Within r2SCAN+rVV10, a (11-26)-oriented rhombohedral InSnGeAs surface (R3m) is found to have an E<sub>surf</sub> of 0.85 J/m².
Within phonons alone in r2SCAN, at 300 K, tetragonal CaCu<sub>9</sub>Zn<sub>4</sub> (I4/mcm) is found to have an electron λ<sub>mfp</sub> (300 K, r2SCAN) of 11.2 nm.
tetragonal Na<sub>4</sub>Pd<sub>2</sub>O (P4/nmm) was studied in PBEsol, harmonic, where its lowest Γ-point optical phonon frequency (PBEsol, negative if imaginary) equals 43 cm^-1, its highest zone-centre vibrational frequency in PBEsol neglecting LO–TO splitting equals 359 cm^-1, its lowest phonon frequency at cell-doubling q-points (PBEsol, negative if imaginary) equals 20 cm^-1, its PBEsol frequency of the most unstable phonon mode (negative, or 0 if no mode is unstable) equals 0 cm^-1, its PBEsol highest phonon frequency ω<sub>max</sub> equals 359 cm^-1 and its average phonon frequency (PBEsol) equals 174 cm^-1.
rhombohedral HfTa<sub>4</sub>C<sub>3</sub> (R-3m) was studied in r2SCAN, where its average volume per atom equals 13.5 Å3/atom.
Within r2SCAN, rhombohedral In<sub>2</sub>BiTe (R-3m) is found to have a G-modulus of 19 GPa and an E of 51 GPa.
Within r2SCAN+rVV10, cubic Hg<sub>3</sub>TeO<sub>6</sub> (Ia-3d) is found to have a G-modulus of 23 GPa and an E of 64 GPa.
Within r2SCAN, a (0001)-oriented rhombohedral Pt<sub>3</sub>B<sub>2</sub> surface (R-3c) is found to have a work function φ of 5.18 eV.
Within r2SCAN, Be2B2O5 (P21) is found to have an average volume per atom of 7.1 Å3/atom.
Within r2SCAN+D4, VW2B3 (Cmcm) is found to have a G-modulus of 228 GPa and an E of 561 GPa.
a (105)-oriented tetragonal Ag<sub>3</sub>Au<sub>2</sub> surface (I4/mmm) was studied in r2SCAN+rVV10, where its work function φ equals 4.75 eV.
KY2AgO4 (P-3m1) was studied in r2SCAN, where its G-modulus equals 36 GPa and its E equals 97 GPa.
Within HSE06 with spin-orbit coupling where it matters, averaged at 300 K, trigonal Mg<sub>2</sub>CdAs<sub>2</sub> (P-3m1) is found to have a ⟨m<sub>h</sub>*⟩ (HSE06) of 0.40 m0.
Within r2SCAN, orthorhombic NaCa<sub>2</sub>PbSe<sub>3</sub>Br (Pmmm) is found to have a G-modulus of 27 GPa and an E of 67 GPa.
Within r2SCAN, cubic Ru<sub>2</sub>SiS<sub>4</sub> (Fd-3m) is found to have a G-modulus of 52 GPa and an E of 137 GPa.
a (11-21)-oriented hexagonal TlEu<sub>6</sub>Ag<sub>3</sub>Te<sub>14</sub> surface (P6<sub>3</sub>/mcm) was studied in r2SCAN+rVV10 (remark: may be polar), where its E<sub>surf</sub> equals 0.55 J/m².
YAl(BO3)2 (R-3) (temperature: 300, grain: 20) was studied in PBEsol, where its c-axis lattice thermal conductivity at 300 K (BTE, PBEsol) equals 8.65 W/(m K).